First-principles data

optB88-vdW//rev-vdW-DF2 gives the reaction Ir(EtCp)(cod)* + O* → Ir(cyclo[C(CHCH3)CHCHCHCH])(cod)* + OH* on Ir(111) precovered with 5.0 O per nm² (1.61 nm² cell, cod: 1,5-cyclooctadiene) (remark: the same calculation in rev-vdW-DF2 missed its lab check on clean surfaces' barriers) a ΔE‡ from the separately adsorbed reactants of 1.05 eV.